formula & symmetry & functional & transverse acoustic velocity v$_{T}$ in polycrystalline form [km/s] & elastic-constant Debye temperature T$_{D}$ [K] \\
\hline
AgBS$_{2}$ & C2/c & rVV10 & 2.051 & 252.1 \\